First-principles data

vacancy of oxygen at the 180-degree domain wall on (010) in polar orthorhombic (Pca21) Hf₀.₅Zr₀.₅O₂, with the tetragonal pattern reversed and the polar layers in register, which is locally Pbca, cations ordered in planes that alternate along c, charge 0, defect at (0.25, 0.25, 0.25) of the non-polar parent's cell, 4-fold O site, one defect per 53 Å² of wall; PBEsol on r2SCAN+rVV10 geometries (remark: not checked against measurements); binding energy to the wall (positive if they attract): 0.007 eV; size of its energy difference between the two domains: 0.030 eV
rearranged form of hydroxylated hexagonal La2O3(0001), with OH, after replacing 7.5 OH per nm² by F, reaction OH(surface) + 1/2 F2(g) → F(surface) + 1/2 O2(g) + 1/2 H2(g), 1.20 nm² cell; rev-vdW-DF2//r2SCAN+rVV10 (remark: not checked against measurements); mean reaction energy (from zero up to this coverage): -1.07 eV